Computed values

SrBiTe2F, neutral F vacancy (VF) in a sheet, 20-atom simulation cell
functional: GGA-PBEsol
remark: doubtful: the k-mesh, or the interpolation on it, may be too coarse
height between the outermost atoms: 12.20 Å
mean outward shift of the defect site's first shell of neighbours: 0.155 Å
largest shift of a host atom: 0.155 Å